Mg5Zn3S4Se4 (Cm), on the lattice of Cd5Zn3S4Se4 / revTPSS / harmonic average of the effective mass of holes over crystal directions: 0.543 m_e
ordered Ba₀.₅Sr₀.₅Hf₀.₅Zr₀.₅O₃ (#47), +1% uniaxial strain along [001], other dimensions held / LDA (remark: doubtful) / harmonic average of the effective mass of holes over crystal directions: 1.206 m_e
MgCdZnS₃ (#156) / GGA-PBEsol / harmonic average of the effective mass of holes over crystal directions: 0.486 m_e
ordered W₀.₂₅Mo₀.₇₅S₂ (#44) / GGA-PBEsol / harmonic average of the effective mass of holes over crystal directions: 0.749 m_e
InGaAlN₃ (#36), +0.5% biaxial strain in the (010) plane / GGA-PBEsol (remark: doubtful) / harmonic average of the effective mass of holes over crystal directions: 0.505 m_e
LaNbO₄ (#115), on the lattice of YNbO4 / r²SCAN / harmonic average of the effective mass of holes over crystal directions: 1.297 m_e
HfSi₂N₄ (#11) / GGA-PBEsol (remark: doubtful) / harmonic average of the effective mass of holes over crystal directions: 1.561 m_e
BaSnNCl (#160) / PW91 / harmonic average of the effective mass of holes over crystal directions: 0.782 m_e